DFT results

YScInN3 (Cm) by PBEsol0 → calculated band gap 2.68 eV
Ti3W3Al2C4 (P3m1) by GGA-PBEsol → calculated band gap 0.00 eV